DFT results

B3LYP-D4/C-PCM run on first transition state in the aqueous cleavage of the Ge-Ge bond of Ge(OH)F2-GeH3 (a cluster model of germanium) by OH⁻, 3 further explicit waters, etchant at 1 mol/L, associative path; at this point: Ge-O forms and 2 H transfers finished: Ge–Ge distance to the leaving group = 2.433 Å, imaginary frequency (absolute value) = 78 cm⁻¹, incipient Ge–O bond length = 2.388 Å, attack angle relative to the bond to the leaving group = 81 °
B3LYP-D4/C-PCM run on second transition state in the aqueous cleavage of the Ge-Ge bond of Ge(OH)3-GeH3 (a cluster model of germanium) by acid hydrolysis with H3O⁺, 3 further explicit waters, etchant at 1 mol/L, associative path; at this point: Ge-Ge breaks and 2 H transfers finished: Ge–Ge distance to the leaving group = 3.498 Å, imaginary frequency (absolute value) = 76 cm⁻¹
B3LYP-D4/C-PCM run on second intermediate in the aqueous cleavage of the Ge-Ge bond of Ge(OH)F2-GeH3 (a cluster model of germanium) by water, 3 further explicit waters, in pure water, associative path; at this point: with the bond broken and a new group on the center finished: Ge–Ge distance to the leaving group = 4.191 Å
B3LYP-D4/C-PCM run on first intermediate in the aqueous cleavage of the Ge-Ge bond of Ge(OH)2-Ge on an edge of a ten-atom cage cut from germanium and capped with H, as on a (100) face (a cluster model of germanium) by OH⁻, 3 further explicit waters, etchant at 1 mol/L, associative path; at this point: adduct finished: Ge–Ge distance to the leaving group = 2.463 Å
B3LYP-D4/C-PCM run on the third transition state in the aqueous oxidation of the Ge-Ge bond of GeH2(OH)-GeH3 (a cluster model of germanium) by H2SO5, 3 further explicit waters, etchant at 1 mol/L, its parts already together, multistep oxidation; at this point: 2 Ge-O bonds form, Ge-Ge breaks, O-O breaks and H transfer finished: Ge–Ge distance to the leaving group = 2.579 Å, imaginary frequency (absolute value) = 501 cm⁻¹, incipient Ge–O bond length = 3.163 Å, attack angle relative to the bond to the leaving group = 95 °
B3LYP-D4/C-PCM run on the second transition state in the aqueous cleavage of the Ge-Ge bond of Ge(GeH3)(OH)2-GeH3 (a cluster model of germanium) by HF2⁻, 6 further explicit waters, etchant at 1 mol/L, associative path; at this point: Ge-Ge breaks finished: Ge–Ge distance to the leaving group = 3.605 Å, imaginary frequency (absolute value) = 37 cm⁻¹